Simulation summary

| Formula | Space group | System | Method | Remark | E_form [eV per atom] | experiment |
|---|---|---|---|---|---|---|
| ordered MoTe0.5S1.5 | No. 8 | ultrathin sheet, layer number N = 1 | PET-OMat-S+D3(BJ) (machine-learned potential) | - | -0.7 | - |
| MoReS2Te2 | No. 8 | ultrathin sheet, layer number N = 1 | vdW-DF-cx | doubtful: it includes the strain energy of another functional's geometry | -0.2 | - |
| VSnS4 | No. 12 | - | PET-OMat-S (machine-learned potential) | doubtful: it includes the strain energy of another functional's geometry | -0.5 | - |
| TaRu2Al | P4/mmm | - | PET-MAD-S 1.6 (machine-learned potential) | - | -0.7 | - |
| CdSnS3 | No. 160 | - | PBE+D3(BJ) | - | -0.4 | - |
| 2H-SiC | P63mc | - | PBE+D3 | doubtful: it includes the strain energy of another functional's geometry | -0.3 | SiC (3C, F-43m): formation enthalpy -62.7 kJ/mol, or -0.325 eV/atom (298 K) |
| ordered Sc0.25Al0.75N | No. 8 | - | PBEsol | - | -1.5 | - |
| Ge2SbScSe5 | No. 156 | - | PET-OMat-S (machine-learned potential) | doubtful: it includes the strain energy of another functional's geometry | -0.6 | - |